First-principles data

HSE06 gives lanthanum oxyselenide (I4/mmm) a theoretical direct gap E$_g$^dir of 3.57 eV.

HSE06 predicts that wurtzite cadmium(II) selenide has a theoretical direct gap E$_g$^dir of 1.54 eV. Measurements on it find a band gap of 1.74 eV (α, 298 K).